DFT results

With r²SCAN, we obtain for the F_Cu-N_i pair in Cu (copper) (Fm-3m) (pair at 2.62 Å in a cell of 108 lattice sites, no bridging host atoms, 5 Cu in the first shell of N) a relaxation volume difference ΔΩ_rel (pair minus sum of isolated defects) of 0.1 Å3, a maximum displacement d_max of the host atoms of 0.17 Å, a Bader charge on F of -0.75 e, a shortest fluorine-copper distance of 2.15 Å, a displacement of F from the ideal lattice site of 0.77 Å and a Bader charge on N of -1.10 e.